Formula  Space group  System  Functional  Distance from the Ta atom to its nearest neighbour, Se (charge +3) [Å]  Displacement of the Ta atom from the lattice site (charge +3) [Å]  Distance from the Ta atom to its nearest neighbour, Se (charge +1) [Å]  Displacement of the Ta atom from the lattice site (charge +1) [Å]  Distance from the Ta atom to its nearest neighbour, Se (charge 0) [Å]  Displacement of the Ta atom from the lattice site (charge 0) [Å]
ordered Mg₀.₅Zn₀.₅Se  P4̄m2  tantalum replacing magnesium, alloy with an ordered atomic arrangement  DD-RSH-CAM  2.40  0.01  2.54  0.01  2.58  0.07